crystal; case; functional; remark; reaction enthalpy at 298 K [kJ/mol]; Gibbs energy of reaction at 298 K and 1 bar [kJ/mol]; Gibbs energy of reaction at 500 K and 1 bar [kJ/mol]; Gibbs energy of reaction at 700 K and 1 bar [kJ/mol]
the gas-phase reaction ZnH(hmds) → Zn + SiMe3(NHSiMe3); hmds: bis(trimethylsilyl)amido; ωB97M-V//PBE0-D3(BJ); not checked against measurements; 28.1; -9; -35; -61